Computed values

According to r2SCAN+rVV10, the 10-cation-layer α-Ga2O3(10-10) slab (corundum, R-3c) in vacuum (top and bottom surfaces each with 7 H2O added per 67 Å², Miller indices of the 5.0 × 5.0 × 13.4 Å cell) (remark: not checked against measurements) has an energy relative to the bulk β (C2/m) phase and free H2O at 0 K of -102.7 meV per cation and a relative energy of the source crystal with respect to bulk monoclinic β (C2/m) of -1.3 meV per cation.